First-principles data

crystal  space group  theory  result
spinel ZnIn2O4  Fd-3m  HSE06 hybrid DFT  volume 12.7 Å3/atom
(SF3)(BF4) (trifluorosulfonium tetrafluoroborate)  No. 146  the Bethe-Salpeter equation for an X-ray absorption spectrum (on r²SCAN's bands)  BSE absorption cross-section at the first S K-edge peak 1.51 Mb